BaNiO2, thin (100)-oriented layer, thickness ≈ 14 Å; HISS; theoretical E$_g$: 2.11 eV
TiNbZnSn (Pmmm), Pb substituting for Sn, 1 in 8; vdW-DF2 (remark: doubtful: it includes the strain energy of another functional's geometry); substitutional energy: 0.83 eV
trirutile Ta$_2$ZnO$_6$, substitutional carbon impurity at the oxygen site (site 1 of 2), 4.17% C substitution; DFT-r2SCAN; total spin moment per cell: 2 Bohr magnetons
RuZr$_3$Hf$_3$S (P1, triclinic); PET-OMat-S (machine-learned potential); formation energy from the elements: -0.42 eV atom⁻¹